Calculated properties

In-Ga-Zn oxide (amorphous, 10:1:1 metal atomic ratio), O atom (bonded to 2 In and 1 Ga at 1.91 to 2.25 Å), pristine structure from quench run 6 by r²SCAN (remark: such values missed their lab check; a learned potential made the glass) → ¹⁷O quadrupolar coupling constant C_Q 4.77 MHz, EFG tensor asymmetry 0.51
In-Ga-Zn oxide (amorphous, 3:2:1 metal atomic ratio), O atom (of a hydroxyl; neighbours Ga at 2.10 Å (which has 5 O), In at 2.14 Å (5 O), In at 2.33 Å (6 O); H at 0.973 Å; 0.97 Å from the defect) at interstitial H (charge -1; as a hydroxyl; nearest metals Ga at 2.6 Å, In at 2.7 Å, In at 2.8 Å, In at 3.0 Å and In at 3.4 Å) by r²SCAN (remark: such values missed their lab check; a learned potential made the glass; it may ionize in a larger cell; metals trap two of the electrons, and in HSE06 such forms are almost never as stable as charge +1) → ¹⁷O quadrupolar coupling constant C_Q -6.52 MHz, EFG tensor asymmetry 0.46
a-InZnO (In:Zn = 1:1), O atom (bonded to 2 In and 1 Zn; 3.28 Å from the defect) at an O vacancy (charge 0; the missing O was bonded to 2 In and 2 Zn; nearest metals Zn at 1.7 Å, In at 1.8 Å, In at 2.1 Å, Zn at 2.3 Å and Zn at 3.0 Å) by HSE06 on r2SCAN geometries (remark: such values missed their lab check; a learned potential made the glass) → ¹⁷O quadrupolar coupling constant C_Q 4.32 MHz
In-Ga-Zn oxide (amorphous, 5:1:3 metal atomic ratio), O atom (bonded to 2 In and 2 Zn at 1.99 to 2.27 Å) (the higher in coupling of 2 such), pristine structure from quench run 5 by HSE06 on r2SCAN geometries (remark: such values missed their lab check; a learned potential made the glass) → ¹⁷O quadrupolar coupling constant C_Q 1.85 MHz
a-GaZnO (Ga:Zn = 2:1), O atom (bonded to 2 Ga and 2 Zn; 2.62 Å from the defect) at an O vacancy (charge +2; the missing O was bonded to 3 Ga and 1 Zn; nearest metals Ga at 2.4 Å, Ga at 2.4 Å, Ga at 2.5 Å, Zn at 2.7 Å and Zn at 3.0 Å) by r²SCAN (remark: such values missed their lab check; a learned potential made the glass; includes a lasting rearrangement of the glass) → ¹⁷O quadrupolar coupling constant C_Q 4.74 MHz, EFG tensor asymmetry 0.50
amorphous In-Ga-Zn oxide (In:Ga:Zn = 2:1:2), O atom (bonded to 2 In and 1 Zn at 1.88 to 2.10 Å), defect-free, quenched sample 7 by HSE06 on r2SCAN geometries (remark: such values missed their lab check; a learned potential made the glass) → ¹⁷O quadrupolar coupling constant C_Q -4.26 MHz
In2O3 with an amorphous structure, O atom (bonded to 4 In; 3.28 Å from the defect) at an O vacancy (charge 0; the missing O was bonded to 4 In; nearest metals In at 1.8 Å, In at 1.9 Å, In at 2.2 Å, In at 2.9 Å and In at 3.5 Å) by HSE06 on r2SCAN geometries (remark: such values missed their lab check; a learned potential made the glass; it may ionize in a larger cell) → ¹⁷O quadrupolar coupling constant C_Q 2.84 MHz
In-Ga-Zn oxide (amorphous, 2:1:3 metal atomic ratio), O atom (bonded to 3 In; to 3 In and 1 Zn without the defect; 2.45 Å from the defect) at an O vacancy (charge +2; the missing O was bonded to 3 In and 1 Zn; nearest metals In at 2.1 Å, In at 2.4 Å, In at 2.7 Å, Zn at 2.8 Å and Zn at 3.4 Å) by LAK on r2SCAN geometries (remark: such values missed their lab check; a learned potential made the glass; includes a lasting rearrangement of the glass) → ¹⁷O quadrupolar coupling constant C_Q 3.43 MHz
amorphous In-Ga-Zn oxide (In:Ga:Zn = 2:3:1), O atom (bonded to 1 In, 1 Ga and 1 Zn; 3.12 Å from the defect) at an O vacancy (charge +2; the missing O was bonded to 1 In, 1 Ga and 1 Zn; nearest metals Zn at 2.3 Å, In at 2.4 Å, Ga at 2.6 Å, In at 3.0 Å and In at 3.2 Å) by LAK on r2SCAN geometries (remark: such values missed their lab check; a learned potential made the glass; includes a lasting rearrangement of the glass) → ¹⁷O quadrupolar coupling constant C_Q 3.15 MHz
a-InGaO (In:Ga = 1:2), O atom (bonded to 1 In and 2 Ga; 3.08 Å from the defect) at interstitial H (charge -1; as a hydroxyl; nearest metals Ga at 2.5 Å, Ga at 2.6 Å, In at 2.7 Å, In at 3.2 Å and Ga at 3.2 Å) by LAK on r2SCAN geometries (remark: such values missed their lab check; a learned potential made the glass; metals trap two of the electrons, and in HSE06 such forms are almost never as stable as charge +1) → ¹⁷O quadrupolar coupling constant C_Q 5.18 MHz
amorphous In-Ga-Zn oxide (In:Ga:Zn = 1:3:6), O atom (bonded to 1 In, 1 Ga and 1 Zn; 3.04 Å from the defect) at an O vacancy (charge 0; the missing O was bonded to 1 In, 1 Ga and 2 Zn; nearest metals In at 1.6 Å, Ga at 1.9 Å, Zn at 2.1 Å, Zn at 2.1 Å and Zn at 3.5 Å) by r²SCAN (remark: such values missed their lab check; a learned potential made the glass) → ¹⁷O quadrupolar coupling constant C_Q 3.94 MHz, EFG tensor asymmetry 0.11
amorphous In-Ga-Zn oxide (In:Ga:Zn = 1:4:1), O atom (bonded to 2 In and 2 Ga at 1.90 to 2.46 Å), defect-free, quenched sample 5 by HSE06 on r2SCAN geometries (remark: such values missed their lab check; a learned potential made the glass) → ¹⁷O quadrupolar coupling constant C_Q 2.31 MHz
In-Ga-Zn oxide (amorphous, 3:1:1 metal atomic ratio), O atom (bonded to 2 In and 1 Ga; 3.43 Å from the defect) at interstitial H (charge -1; as H on metal; nearest metals In at 1.8 Å, In at 2.0 Å, Ga at 3.2 Å, Zn at 3.3 Å and Ga at 3.5 Å) by r²SCAN (remark: such values missed their lab check; a learned potential made the glass; usually not the lowest form at this charge) → ¹⁷O quadrupolar coupling constant C_Q 3.74 MHz, EFG tensor asymmetry 0.56
In-Ga-Zn oxide (amorphous, 1:2:1 metal atomic ratio), O atom (bonded to 2 In and 2 Zn; 2.66 Å from the defect) at an O vacancy with one H 3.9 Å away (charge -1; as H on metal; the missing O was bonded to 1 In and 2 Ga; the metals nearest to the vacant site are In at 1.4 Å, Ga at 1.7 Å, Zn at 2.2 Å, Ga at 2.8 Å and Zn at 3.6 Å) by HSE06 on r2SCAN geometries (remark: such values missed their lab check; a learned potential made the glass; metals trap two of the electrons, and in HSE06 such forms are almost never as stable as charge +1; the sign means little, as η is near 1) → ¹⁷O quadrupolar coupling constant C_Q 2.50 MHz
amorphous In-Zn oxide (In:Zn = 1:2), O atom (bonded to 4 Zn at 1.92 to 2.20 Å), defect-free, quenched sample 3 by r²SCAN (remark: such values missed their lab check; a learned potential made the glass) → ¹⁷O quadrupolar coupling constant C_Q 2.17 MHz, EFG tensor asymmetry 0.21
a-GaZnO (Ga:Zn = 1:1), O atom (bonded to 2 Ga and 1 Zn; 2.81 Å from the defect) at an O vacancy holding one H (charge -1; as H on metal; the missing O was bonded to 2 Ga and 1 Zn; nearest metals Ga at 1.7 Å, Ga at 2.0 Å, Zn at 2.2 Å, Ga at 3.6 Å and Ga at 3.6 Å) by HSE06 on r2SCAN geometries (remark: such values missed their lab check; a learned potential made the glass; metals trap two of the electrons) → ¹⁷O quadrupolar coupling constant C_Q 4.96 MHz